Computed values

[rev-vdW-DF2] COOH(ads) on Rh(211) (1.7 CH3C5H4/nm² preadsorbed), 1.78 nm² cell (remark: the layer has a lower arrangement that the search missed): d_min(O–Rh), adsorbate O to surface Rh = 2.15 angstrom, d_min(C–Rh), adsorbate C to surface Rh = 1.96 angstrom, longest intra-adsorbate O-C bond length = 1.35 angstrom, O–H bond length in the adsorbate = 0.98 angstrom